Calculated properties

compound & space group & case & functional & remark & computed bandgap [eV] \\
\hline
Cs2Rh2NiS4(110) surface & #69 & film 5.1 angstroms in thickness & DFT-HSE06 & doubtful & 0.60 \\